Simulation summary

At the HSE06 level, a (10-11)-oriented surface of calcium ruthenium oxide CaRu2O6 (P-31m) (terminated by half a layer of Ca, with O beneath, from the bulk band edges) shows an ionization energy of 7.16 eV.
At the r2SCAN level, a (11-20)-oriented surface of AgLa3GeS7 (P63) (terminated by half a layer of Ag2Ge2S2, with S beneath, from the bulk band edges) shows an ionization energy of 5.79 eV.
At the HSE06 level, the (0001) surface of BaGeTeO6 (P-6c2) (ending in half a plane of Ba over 3 O, from the bulk band edges) shows an ionization energy of 5.04 eV.
At the HSE06 level, a (100)-oriented surface of Zn2LaPN4 (I-42m) (terminated by 2 N, with LaZn2P beneath, from the bulk band edges) shows an ionization energy of 6.38 eV.
At the r²SCAN+rVV10 level, a (101)-oriented surface of Ba4P2O (I4/mmm) (terminated by half a layer of BaO, with Ba beneath, from the bulk band edges) shows an ionization energy of 2.22 eV.
At the r2SCAN level, a (001)-oriented surface of Ba4MgC4N8F2 (P21/c) (N-terminated, with C, BaN (out of BaN2) and BaN2 beneath, from the bulk band edges) shows an ionization energy of 4.83 eV.
According to r2SCAN, a (102)-oriented surface of barium thulium copper oxide Ba2TmCu3O6 (P4/mmm) (O-terminated, with Cu (out of CuO), O and Ba beneath, from the bulk band edges) (remark: 4f levels left out) has an ionization energy of 4.04 eV.
According to r2SCAN, a (110)-oriented surface of gallium aluminum phosphide Ga3AlP4 (P-43m) (GaAlP2-terminated, with Ga2P2 beneath, from the bulk band edges) has an ionization energy of 5.61 eV.
At the HSE06 level, a (11-20)-oriented surface of Cd2SeS (P3m1) (Cd2SeS-terminated, with Cd2SeS beneath, from the bulk band edges) shows an ionization energy of 6.30 eV.
According to HSE06, the (210) surface of BaAg2Te2 (Pnma) (ending in 2 Ag over Ba, from the bulk band edges) has an ionization energy of 4.38 eV.
At the r2SCAN level, a (010)-oriented surface of ZnH2Se2O8 (P21/c) (terminated by O (out of 3 O), with Se, 2 O (out of 3 O), O and ZnH beneath, from the bulk band edges) shows an ionization energy of 10.00 eV.
According to HSE06, the (0001) surface of RbGdS2 (R-3m) (ending in half a plane of Rb over S, from the bulk band edges) has an ionization energy of 2.27 eV.
At the r2SCAN level, a (10-11)-oriented surface of yttrium iridium oxide Y6IrO12 (R-3) (O-terminated, with O and Y beneath, from the bulk band edges) shows an ionization energy of 6.03 eV.
At the r²SCAN+rVV10 level, a (001)-oriented surface of Sr5As2OS (P4/mmm) (Sr-terminated, with As beneath, from the bulk band edges) shows an ionization energy of 3.22 eV.
At the r2SCAN level, the (110) surface of stannite Cu2MnSnSe4 (I-42m) (ending in 0.5 Se (out of Cu2Se2) over MnSnSe2, from the bulk band edges) shows an ionization energy of 5.40 eV.
According to r²SCAN+U, the (10-1) surface of NiP4O11 (P21/c) (ending in half a plane of O over half a plane of O, PO, P, PO, half a plane of O, 2 O, half a plane of O, 2 O, O, P, Ni, Ni, P, O, 2 O, 2 O, 2 O, 2 O, PO, P, PO, PO, P, PO, 2 O, 2 O, 2 O and 2 O, from the bulk band edges) has an ionization energy of 9.24 eV.
At the HSE06 level, a (101)-oriented surface of C12H12Dy2N2O16 (P-1) (terminated by half a layer of H, with O beneath, from the bulk band edges) (remark: 4f levels left out) shows an ionization energy of 7.77 eV.
At the r2SCAN level, the (100) surface of BaLaMgRuO6 (I-4) (ending in 2 O over BaLaMgRuO2, from the bulk band edges) shows an ionization energy of 5.63 eV.
According to r2SCAN, a (001)-oriented surface of ZnYAsO (P4/nmm) (terminated by half a layer of Zn, with As beneath, from the bulk band edges) has an ionization energy of 4.84 eV.
According to HSE06, the (100) surface of BaTi2O5 (C2/m) (ending in O over TiO, from the bulk band edges) has an ionization energy of 6.77 eV.
According to HSE06, a (10-17)-oriented surface of BiSiTe3 (R-3) (Te-terminated, with Te (out of SiTe), Si (out of SiTe), BiTe and Te beneath, from the bulk band edges) has an ionization energy of 5.18 eV.
At the HSE06 level, the (100) surface of TiV2O7 (Pa-3) (ending in O over V, from the bulk band edges) shows an ionization energy of 9.80 eV.
At the HSE06 level, the (20-1) surface of Cs2U2O7 (C2/m) (ending in O over O and U, from the bulk band edges) shows an ionization energy of 5.71 eV.
At the HSE06 level, the (001) surface of C9H8MnO6 (P21) (ending in 2 H (out of C2H3) over 2 C (out of C2H), CH, C, H (out of C2H), C2H (out of C2H3) and CHO, from the bulk band edges) shows an ionization energy of 5.32 eV.
According to HSE06, a (10-17)-oriented surface of LaCaPS (R3m) (terminated by half a layer of Ca, with P beneath, from the bulk band edges) has an ionization energy of 4.13 eV.
According to r2SCAN, the (10-1) surface of M'-YTaO4 (P2/c) (ending in O over O and YTa, from the bulk band edges) has an ionization energy of 7.30 eV.
According to r2SCAN, a (10-10)-oriented surface of silver copper gallium oxide AgCuGa2O4 (P-6m2) (CuO2-terminated, with 2 Ga beneath, from the bulk band edges) has an ionization energy of 5.14 eV.
According to HSE06, a (011)-oriented surface of monoclinic copper niobate (O-terminated, with O and O beneath, from the bulk band edges) has an ionization energy of 7.71 eV.
According to r2SCAN, a (110)-oriented surface of lanthanum indium oxide La3InO6 (Cmc21) (O-terminated, with La beneath, from the bulk band edges) has an ionization energy of 5.19 eV.
According to r2SCAN, the (011) surface of Zn2SiO4-III (Pnma) (ending in O over Zn, O and ZnO, from the bulk band edges) has an ionization energy of 7.51 eV.
According to r2SCAN, the (010) surface of H-type La2Si2O7 (P-1) (ending in half a plane of O over O, from the bulk band edges) has an ionization energy of 7.56 eV.
At the HSE06 level, the (010) surface of ScV2O6 (Cm) (ending in ScV2O6 over ScV2O6, from the bulk band edges) shows an ionization energy of 7.16 eV.